{"formula": "anatase titanium dioxide", "sg": "I4₁/amd", "case": "Zn_Ti defect, charge -1, spin 1/2, about C2v symmetry, nucleus: Ti with 6 O at 1.84 to 2.07 Å, 2.07 Å from the atom with the most spin, mean of 2 alike", "xc": "r²SCAN on HSE06 geometries", "remark": "this charge is never the stable one", "⁴⁷Ti quadrupolar coupling constant [MHz]": 17.7, "net spin within the atom's Voronoi cell [electrons]": -0.024}